Computed values

Task: estimate the r²SCAN molecular dynamics result for one impact of a neutral 35 eV Ar atom on rearranged form of amorphous SiO2 with F (incident along the normal, on a line that passes 0.56 Å from F 1.4 Å below the top and 0.92 Å from Si 2.3 Å below the top, slab at 0 K) (remark: not checked against measurements; the total energy wasn't well conserved; one trajectory, not a mean; a learned potential made the glass).
Answer: final translational energy E_f of scattered Ar 0.35 eV and E_out/E_in for reflected Ar 1.0 %

Q: What does r²SCAN+rVV10 with HSE06 band edges give for interstitial Al in Ge4Se3S (space group P-1) (an ordered alloy) (remark: a lower state may be missing)?
A: The (+/3+) charge transition level above the VBM is 0.39 eV and the (+/3+) charge transition level below the CBM is 1.06 eV.

Task: estimate the r2SCAN result for polar orthorhombic (Pca2_1) ZrO2, Gd on 6.25% of cation sites, Si on 3.12% of cation sites, compensating O vacancies on 1.56% of O sites (stress-free, one quasi-random Zr29Gd2SiO63 cell, uniform polarization reversal through the tetragonal structure) (remark: not checked against measurements).
Answer: energy barrier to polarisation reversal, ΔE_b 37.4 meV per formula unit, energy difference between the reversed and initial states at fixed dopant positions 35.8 meV per formula unit and P_s along c (ΔP/2) 40.1 μC/cm²

Task: estimate the r²SCAN+rVV10 result for a Cl atom (in AlCl2; bonded to Al, and to Rh of the surface) of the adsorbed product of the step AlCl3 → AlCl2* + Cl* on bare Rh(111) (coverage 1.01 per nm²) (remark: the product may have lower forms).
Answer: length of the Cl–Al bond 2.24 Å, Cl–Rh(surf) bond length 2.46 Å and vertical position with respect to the top non-H surface atom prior to adsorption 2.6 Å

Q: What does PBEsol + Landauer transport give for the Σ7 (321)[-111] symmetric tilt grain boundary in rock-salt TaC (remark: the same calculation in r2SCAN missed its lab check on pure metals' clean boundaries)?
A: The RA product is 1.42 fΩ m², the mean electron reflectivity is 61.0 % and the specific Landauer conductance (per unit area) is 0.4288 ×10¹⁵ S/m².

Q: What does RPBE on r²SCAN geometries give for antimony at a substitutional copper site at the extrinsic stacking fault on the (111) plane in Cu (space group Fm-3m) (remark: not checked against measurements)?
A: The E_seg at the site nearest the fault plane, negative for binding is -0.101 eV.

Q: What does HSE06 give for substitutional Mg in cubic diamond (C) (in its lowest form at each charge)?
A: The relaxation volume at charge -2, Fermi level at the top of the valence band is 11.2 Å^3, the Ω_rel for q = -2 with E_F at the conduction-band minimum is 9.4 Å^3, the dΔE_f/dε for (001) in-plane biaxial strain (positive in tension), q = -2, ε_F = 0 at the VBM is -576 meV/% and the dE_f/dε (uniaxial stress ∥ [110], tensile ε > 0, q = -2, E_F = E_VBM) is -285 meV/%.

Q: What does HISS give for Si-site Ga paired with a C vacancy in 4H-SiC (space group P6_3mc) (on the hexagonal site of Si and the quasi-cubic site of C, net spin 1 μB at charge 0 and 0 μB at charge -1, in a metastable form at charge 0) (remark: a lower electronic state was found; such values missed their lab check)?
A: The photon energy of vertical emission on electron capture at charge 0, if radiative is 0.17 eV, the optical ionization energy (vertical) for electron detrapping from charge -1 is 1.56 eV, the vertical PL energy, valence band hole captured by the defect at q = -1 is 2.13 eV and the vertical optical ionization energy, hole to the valence band, initial charge state 0 is 3.51 eV.